Q: What does r2SCAN give for Ge-site Zn (ZnGe) in LaAuGe (P-6m2, #187) (substitution level 1/12)?
A: The cell length a is 4.459 Å, the unit-cell parameter c is 4.195 Å, the avg. dopant–NN distance (3 neighbors) is 2.560 Å and the volume change per atom is -0.295 %.

Task: estimate the PBEsol result for Fe5AgPt3Ni (Pmm2, #25) (remark: doubtful: the cell and its end members may not have kept one structure).
Answer: Fe5Pt4Ni–Fe5Ag4Ni mixing energy (Pmmm endmembers as reference) -11.81 meV atom⁻¹

Q: What does r2SCAN give for a neutral In vacancy (VIn) (site 1 of 2) in YSc2In3N6 (P4/mmm, #123) (48-site supercell)?
A: The average outward displacement of the defect's nearest neighbors is 0.145 Å and the maximum displacement of a host atom from its unrelaxed position is 0.147 Å.

Q: What does r2SCAN give for In substituting for Sn in Sr2ZrSnO6 (P21/c) (1 in 4)?
A: The net magnetic moment of the simulation cell (spin only) is 1 μB and the max. atomic spin moment m_s is 0.134 μB.

Q: What does PBEsol+SOC give for ordered GdTa0.5Nb0.5O4 (P2, #3)?
A: The magnetization M is 1.16 μ_B/atom.

Q: What does PET-OMat-S (machine-learned potential) give for the (110) face of Rh4CoGa5 (P4/mmm, #123) (8.4 Å thick layer)?
A: The surface energy γ is 1.15 J/m^2.

Q: What does PET-OMat-S (machine-learned potential) give for a neutral Hf vacancy (VHf) in Hf2PdAl3 (P63/mmc, #194) (36-atom supercell, elemental reference states)?
A: The energy of formation is 2.31 eV.

Task: estimate the vdW-DF-C09 result for Mg2HfPt3 (P-3m1, #164).
Answer: DOS within ~0.4 eV of E_F 0.460 states/eV per atom

Task: estimate the r2SCAN result for AgCuAl (I4mm, #107).
Answer: V/N 14.3 Å^3/atom

Q: What does r2SCAN give for TaRh3 (P63/mmc)?
A: The cell length a is 5.498 Å, the unit-cell parameter c is 4.409 Å, the crystallographic density D_x is 14.09 g/cm³, the average nearest-neighbor distance is 2.710 Å and the minimum atomic pair distance r_min is 2.704 Å.

Q: What does r2SCAN+SOC give for the (001) surface of Rh4Pt (I4/m) (7.6 Å film) (remark: doubtful: it includes the strain energy of another functional's geometry)?
A: The surface energy γ is 2.56 J/m^2.

Task: estimate the HSE06 result for Br-site Se (SeBr) (4-fold site) in CsLi2Br3 (P-4m2, #115) (substitution level 1/24).
Answer: calculated maximum gap around the Fermi energy 3.238 eV, calculated HOMO-LUMO energy gap ΔE_HL 1.803 eV, net magnetic moment of the simulation cell (spin only) 1 μB and max. atomic spin moment m_s 0.603 μB

Q: What does PBEsol give for neutral interstitial O (O_i) in Zr5TiN6 (P-3m1, #164) (36-atom supercell, elemental reference states)?
A: The energy of formation is -0.21 eV.

Q: What does HSEsol give for the (11-20) surface of WMoCrC3 (P3m1) (5.7 Å film)?
A: The work function Φ is 4.54 eV.

Q: What does mBEEF give for neutral W on the Ta site (WTa) (site 1 of 2) in a sheet of Ta2WMo2S10 (30-site supercell)?
A: The work function Φ is 6.19 eV.

Q: What does HISS give for the (10-10) face of Zr3RhGa5 (P-62m, #189) (5.7 Å thick layer)?
A: The calculated bandgap energy is 0.00 eV.

Task: estimate the HSE06 result for the (001) surface of NdAsO4 (I41/a) (5.7 Å film).
Answer: calculated bandgap energy 5.28 eV

Task: estimate the r2SCAN result for In-site Pb (PbIn) (site 1 of 3) in In6GaAs7 (I-4m2, #119) (substitution level 1/12).
Answer: cell length a 4.294 Å, unit-cell parameter c 42.72 Å, avg. dopant–NN distance (4 neighbors) 2.783 Å and volume change per atom 1.785 %

Q: What does vdW-DF-cx give for Cs2Rb2RhO4 (Cm, #8)?
A: The magnetization M is 0.33 μ_B/atom.

Q: What does r2SCAN give for Au substituting for Mg in MgGeAs2 (I-42d) (1 in 8)?
A: The substitutional energy is 1.95 eV.

Q: What does r2SCAN give for the (110) surface of BaZnIn4 (Cmcm) (13.5 Å film)?
A: The DOS within ~0.2 eV of E_F is 0.369 states/eV per atom.

Task: estimate the PET-MAD-S 1.6 (machine-learned potential) result for ordered AlP0.6As0.4 (C2, #5) (remark: without LO-TO splitting).
Answer: top zone-centre optical mode 424 cm-1

Task: estimate the HSE06 result for a sheet of gamma-palladium dichloride (4 ML).
Answer: electron affinity χ 5.46 eV

Task: estimate the PBEsol result for Na4In4AsP3 (P1).
Answer: enthalpy of formation -0.31 eV/atom